Calculated properties

| formula | space group | functional | E_form [eV per atom] |
|---|---|---|---|
| rhombohedral Eu2TeI2 | R-3m | r2SCAN+rVV10 | -1.89 |
| monoclinic KYP2S7 | P21/c | r²SCAN | -1.06 |
| rhombohedral Ba2ScTaSe6 | R-3m | r2SCAN+rVV10 | -1.73 |
| monoclinic CuAg5 | Cm | r²SCAN | 0.07 |
| hexagonal YPd3AuB | P6/mmm | r²SCAN | -0.65 |
| MgTi2(PO4)3 | R-3c | r2SCAN+U | -2.87 |
| α-Cu(H2PO2)2 | - | r2SCAN+rVV10 | -1.05 |
| ScMoAl | Imma | r²SCAN | -0.32 |
| monoclinic Ba2LaYS4 | P2/m | r2SCAN+rVV10 | -2.39 |
| Be2CoBr6 | C2/c | r2SCAN+U+rVV10 | -0.95 |
| Fr3Y(AsO4)2 | P-3m1 | r²SCAN | -2.16 |
| C6H10N8O12Sr | C2/c | r2SCAN+rVV10 | -0.57 |
| orthorhombic VMoRhIr | Pmmm | r²SCAN | -0.36 |
| tetragonal La2CuZn3Al4 | P-4m2 | r²SCAN | -0.46 |
| orthorhombic BaSrCaWO6 | P222 | r²SCAN | -3.05 |
| trigonal SrCa2FeH8 | P-3m1 | r²SCAN | -0.56 |